Calculated properties

r²SCAN+rVV10 predicts that the reaction Ge-Se + H2 → Ge-H + H-Se of one molecule with one Ge-Se bond in GeSe glass (at one 2.38 Å bond picked as typical, with the attacked Ge bonded to 2 Se and 2 Ge, and the leaving Se to 2 Ge at an angle of 105° to the bond, with the molecule beside it, before it reacts) (remark: a learned potential made the glass) has a Bader charge on Ge at the site of attack of 0.47 e, a Bader charge of the leaving selenium of -0.56 e, a Bader charge of the molecule's attacking hydrogen of -0.03 e and a partial charge (Bader) on the transferred H of -0.04 e.